Computed values

Crystal & Space group & Theory & Result \\
\hline
CdAsP & I2$_{1}$2$_{1}$2$_{1}$ & r²SCANh & theoretical least direct gap 1.87 eV; density 5.09 g/cm³; energy above competing phases 31 meV/atom \\
Ge$_{2}$TeS & P2$_{1}$/m & DFT-HSE06 & theoretical least direct gap 1.11 eV \\